DFT results

reaction Sc(Me-amd)2* + H* → Sc(Me-amd)* + HMe-amd* on Sc/Si-terminated ScSi(010) (axes c < a < b), HMe-amd: N,N'-dimethylacetamidine, Me-amd: N,N'-dimethylacetamidinate by RPBE//rev-vdW-DF2 (remark: the saddle is only one stage's, and another may be higher; DFT didn't follow the whole path) → activation barrier with respect to the separately adsorbed reactants 2.65 eV
InGaZnO4 (P2/m), Tc-on-Ga substitution, Ga and Zn ordered in rows, charge +1, spin 3/2, about Cs symmetry, nucleus: O with 1 Tc at 1.89 Å and 2 Zn at 2.02 Å, 1.89 Å from the atom with the most spin by HSE06 → isotropic part of the ¹⁷O hyperfine tensor -2.73 MHz, ¹⁷O anisotropic HFCC A_aniso (A∥ = A_iso + 2A_aniso) 5.84 MHz, ¹⁷O NQCC -5.37 MHz, asymmetry parameter η 0.53, spin density integrated over the atom's Voronoi cell 0.136 electrons, PAW-sphere s spin population of the atom 0.001 electrons
Sc on Hf's site near the interface of monoclinic HfO2(001) on amorphous SiO2, 1.1 Å into the monoclinic HfO2 from interface 2, at a site bonded to 7 O by HISS (remark: one site in one model; involves a charge at which the stack's own anions bond to each other; the same calculation in HSE06 missed its lab check) → trap level Et(+1/-1) above EV of monoclinic HfO2 1.80 eV
clean bixbyite In2O3(111) surface, etch step *OH + *OH → *O + H2O(g) (H2O forming from OH and a neighbouring OH; once the site has reacted with 2 HBr), lateral cell size: 1.78 nm² by rev-vdW-DF2//r2SCAN+rVV10 (remark: not checked against measurements; the initial surface may have a lower form) → activation energy barrier 1.36 eV
conversion of the ring species cyclo[CH(O)CHCHCHCHCH]* to cyclo[CCHCHCH(O)CHCH]* with release of H* onto Ir(100) by r2SCAN+rVV10//rev-vdW-DF2 (remark: the same calculation in rev-vdW-DF2 missed its lab check) → forward barrier Ea,fwd, referenced to the adsorbed reactant 0.53 eV
amorphous Ga2O3 (a-Ga2O3), Ga atom (bonded to 4 O; 3.29 Å from the defect) at an O vacancy holding one H (charge +1; as H on metal; the missing O was bonded to 3 Ga; nearest metals Ga at 1.9 Å, Ga at 2.2 Å, Ga at 2.2 Å, Ga at 3.2 Å and Ga at 3.4 Å) by LAK on r2SCAN geometries (remark: such values missed their lab check; a learned potential made the glass) → ⁷¹Ga quadrupole coupling constant (C_Q) 8.6 MHz
second reaction intermediate for Si–N bond cleavage by HF in the silicon nitride cluster model SiF3-N(SiH3)2 in aqueous solution, 6 further explicit waters, etchant at 1 mol/L, associative path; at this point: adduct by ωB97M-V/SMD//B3LYP-D4 → WBI of the Si–N bond to the leaving group 0.61, charge of the central Si in Knizia's intrinsic atomic orbital scheme 1.93 e, IAO partial charge of the leaving nitrogen atom -1.33 e, Wiberg bond order of the new Si–O bond 0.39
bare (10-10)-oriented AlN surface, ordered monolayer of the carboxylic acid C7HF5O2 (R-COOH → RCOO* + H*, R = pentafluorophenyl, H* on a surface anion), 2.59 molecules/nm², 2 per cell by rev-vdW-DF2 (remark: this kind of calculation missed its lab check; such changes were mostly too negative) → change in work function after coating, taken as the vacuum-level step with band bending neglected -0.75 eV